Computed values

Calculations on monoclinic CsAgInBr6 (C2, #5) with r²SCAN+rVV10 yield a distance to the next valence band of its spin of 0.24 eV.

With r²SCAN, we obtain for hexagonal Ag6AuIn (P-6m2, #187) a formation energy of -0.06 eV/atom.

Calculations on triclinic NaCu2ThCl8 (P-1, #2) with r²SCAN+rVV10 shifted to the HSE06 gap yield a refractive index at 589 nm (at 51° from c) of 1.65, a refractive index at 589 nm (at 48° from a) of 1.81 and a refractive index at 589 nm (at 41° from b) of 1.88.

With r²SCAN, we obtain for tetragonal Y4Mg3Ag (P4/mmm, #123) a states at the Fermi level per eV per atom of its element (Y 4d) of 1.14 and a states at the Fermi level per eV per atom of its element (Ag 4d) of 0.061.

With r²SCAN + spin-orbit coupling, we obtain for trigonal BiInSnBr6 (P-31c, #163) a valence spin splitting of 0.00 meV, a valence spin splitting coefficient α of 0.00 eV Å, a conduction spin splitting of 0.00 meV and a conduction spin splitting coefficient α of 0.00 eV Å.

With r²SCAN, we obtain for SmBO3 (P-1) a bulk over shear modulus of 1.85, a longitudinal sound speed of 5.00 km/s, a transverse sound speed of 2.80 km/s, a mean sound speed of 3.12 km/s, a Debye temperature of 408 K and a minimum lattice thermal conductivity of 1.1 W/(m K).

With r²SCAN shifted to the HSE06 gap, we obtain for CsSc(SeO3)2 (Pnma) a refractive index at long wavelengths of 1.79, an electronic permittivity of 3.20, a refractive index at 589 nm of 1.82, a birefringence at long wavelengths of 0.127, a birefringence at 589 nm of 0.137 and a Abbe number of 39.

With HSE06, we obtain for SD-Li2PO2N a calculated band gap of 7.57 eV.

With r²SCAN, we obtain for monoclinic La8RuRh2Pt (P2/m, #10) an electrons per atom (filled shells, La 5d) of 2.0, a band centre from the Fermi level (filled shells, La 5d) of -1.85 eV, an electrons per atom (filled shells, La 4f) of 0.2, a band centre from the Fermi level (filled shells, La 4f) of -2.14 eV, an electrons per atom (filled shells, Ru 4d) of 7.4 and a band centre from the Fermi level (filled shells, Ru 4d) of -2.24 eV.

Calculations on rhombohedral CsRb2TlCl6 (R-3, #148) with r²SCAN+rVV10 yield an electrons per atom (filled shells, Cs 5p) of 6.0, a band centre from the valence band top (filled shells, Cs 5p) of -5.82 eV, an electrons per atom (filled shells, Rb 4p) of 6.0, a band centre from the valence band top (filled shells, Rb 4p) of -8.38 eV, an electrons per atom (filled shells, Tl 6s) of 1.0 and a band centre from the valence band top (filled shells, Tl 6s) of -5.24 eV.

Calculations on trigonal Rb4Hf5O12 (P-3m1, #164) with r²SCAN + spin-orbit coupling yield a valence spin splitting of 0.00 meV, a valence spin splitting coefficient α of 0.00 eV Å, a conduction spin splitting of 0.00 meV and a conduction spin splitting coefficient α of 0.00 eV Å.

Calculations on rhombohedral InCrF6 (R-3, #148) with HSE06 yield a calculated least direct gap of 5.18 eV.